r2SCAN meta-GGA gives the (100) PbGa2O4 surface [Ama2] a surface energy of 0.84 J/m2.
r²SCAN+rVV10 gives the (102) surface of chalcopyrite BeSiAs2 [I-42d] a surface energy of 1.20 J/m2.
r2SCAN meta-GGA gives the (111) Nd2ScSi2 surface [P4/mbm] a surface energy of 1.37 J/m2.
r2SCAN meta-GGA predicts that the (110) surface of Ba2CuO3 [Immm] has a surface energy of 0.56 J/m2.
r2SCAN meta-GGA gives the (111) ScFe2Si2 surface [Pbcm] a surface energy of 1.99 J/m2.
r2SCAN meta-GGA gives the (110) LaPtGe2 surface [Cmcm] a surface energy of 1.10 J/m2.
r2SCAN meta-GGA gives the (20-1) surface of La2Ti2SiO9 [C2/m] a surface energy of 1.23 J/m2.
r2SCAN meta-GGA gives the (110) ordered Mg0.5Hg0.5Se surface [I-42d] a surface energy of 0.35 J/m2.
r2SCAN meta-GGA predicts that the (100) Ba2Nb5O9 surface [P4/mmm] has a surface energy of 1.33 J/m2.
r2SCAN meta-GGA predicts that the (131) Y5ZrN6 surface [C2/m] has a surface energy of 1.21 J/m2.
r²SCAN+U gives the (0001) NiGeTeO6 surface [P312] (remark: may be polar) a surface energy of 2.06 J/m2.
r2SCAN meta-GGA gives the (010) surface of Fe3Co7 [C2/m] a surface energy of 2.53 J/m2.